Computed values

According to SevenNet-0+D3(BJ) (machine-learned potential), C8H2F4O4 in C2/m (remark: doubtful: it relaxed to a cell whose proportions differ from the given one's by over 8%) has a lowest optical-branch frequency at the BZ center (negative for an imaginary mode) of -38.29 1/cm.
According to vdW-DF-C09, intermetallic Li₈Pb in #139 has a lowest optical-branch frequency at the BZ center (negative for an imaginary mode) of 106.8 1/cm.